Calculated properties

non-crystalline InGaZnO4 formed by cooling at 270 kelvin per picosecond, In atom (bonded to 5 O at 2.07 to 2.36 Å), defect-free, quenched sample 1
functional: r²SCAN with semicore states
remark: such values missed their lab check, which had only other elements; a learned potential made the glass; the sign means little, as η is near 1
¹¹⁵In quadrupole coupling C_Q (eQV_zz/h): -135 MHz